DFT results

| Compound | Symmetry | Theory | Maximum local spin magnetic moment μ_spin within a sphere [Bohr magnetons] |
|---|---|---|---|
| AgCoSc3 | Fmmm | r²SCAN | 0.63 |
| CuInMnTe3 | Cm | r2SCAN+rVV10 | 4.31 |